Simulation summary

In$_3$Ga$_8$CmF$_{36}$ in P321, No. 150 / r²SCAN / shear modulus G 32 GPa / E-modulus 71 GPa